First-principles data

With r2SCAN, we obtain for Rb3Mg2H7 (I4/mmm) a formation energy from the elements of -0.33 eV/atom.
With r²SCAN+SOC, we obtain for NaBaZrF7 (Pnma) a SOC-corrected r2SCAN band gap of 6.99 eV.
Calculations on BaSn2F6 (C2/c) with r2SCAN yield a K0 of 29 GPa.
Calculations on C11H8Cl2N2OZn (C2/c) with r²SCAN+rVV10 yield an atomic volume of 11.5 Å^3/atom.
Calculations on RbAcS2 (R-3m) with r²SCAN+rVV10 yield an energy above hull (E_hull) of 0.0 meV atom⁻¹, an E_coh per atom of 4.89 eV/atom, a calculated density of 4.81 g/cm³ and a formation energy with SOC of -2.182 eV/atom.
Calculations on Hg2GeO4 (Fddd) with HSE06 yield a theoretical min. direct gap of 2.55 eV, a bandgap calculated with spin–orbit coupling (SOC) of 2.47 eV and a theoretical spin-orbit-corrected direct band-gap energy of 2.56 eV.
Calculations on CsKNaAs (P-3m1) with r2SCAN yield a r2SCAN band gap without spin-orbit coupling of 0.74 eV.
Calculations on C16H10Fe4O12S4 (P-1) with r²SCAN+rVV10 yield a mean Fe Bader volume of 9.6 Å3, a mean H Bader volume of 6.6 Å3, a mean C Bader volume of 10.0 Å3, a mean O Bader volume of 19.5 Å3 and a mean S Bader volume of 22.4 Å3.
Calculations on Mg3MnTe4 (P-4m2) with HSE06 yield a theoretical min. direct gap of 3.34 eV and a bandgap calculated with spin–orbit coupling (SOC) of 3.14 eV.
With r2SCAN, we obtain for Y3CoC4 (Immm) an yttrium 4d density of states at the Fermi energy per eV per yttrium atom of 0.38, a cobalt 3d density of states at the Fermi energy per eV per cobalt atom of 0.41 and a carbon 2p density of states at the Fermi energy per eV per carbon atom of 0.26.
With r2SCAN, we obtain for FeRuRh3 (P21/m) a density of states at the Fermi level of 0.92 per eV per atom.
With r2SCAN, we obtain for Y2FeRu3 (R-3m) a width of the hyperbolic frequency range of 0.00 eV and an average interband contribution to Im(ε) in the 800–2500 nm range of 59.